{"formula": "NaNdCu2F8", "sg": "I422, No. 97", "xc": "r²SCAN", "valence-band separation Ev1 − Ev2 within the VBM spin channel [eV]": 0.00}
{"formula": "AgVO(AsO4)", "sg": "P2_1/c, No. 14", "xc": "r²SCAN+U", "valence-band separation Ev1 − Ev2 within the VBM spin channel [eV]": 0.00}
{"formula": "EuSi6ON8", "sg": "Imm2, No. 44", "xc": "r²SCAN", "valence-band separation Ev1 − Ev2 within the VBM spin channel [eV]": 0.00, "separation of the valence-band edges of the two spin channels [eV]": 2.77}
{"formula": "YFeF6", "sg": "R-3", "xc": "r²SCAN+U", "valence-band separation Ev1 − Ev2 within the VBM spin channel [eV]": 0.00}
{"formula": "K2Mn3Te4", "sg": "Ibam, No. 72", "xc": "r²SCAN+rVV10", "valence-band separation Ev1 − Ev2 within the VBM spin channel [eV]": 0.00}
{"formula": "VO2", "sg": "Imm2", "xc": "r²SCAN+U", "valence-band separation Ev1 − Ev2 within the VBM spin channel [eV]": 0.00}
{"formula": "Cs2Cu2AuI6", "sg": "C2/m", "xc": "r²SCAN+rVV10", "valence-band separation Ev1 − Ev2 within the VBM spin channel [eV]": 0.20}
{"formula": "Na3MgCo2O6", "sg": "C2, No. 5", "xc": "r²SCAN+U", "valence-band separation Ev1 − Ev2 within the VBM spin channel [eV]": 0.03}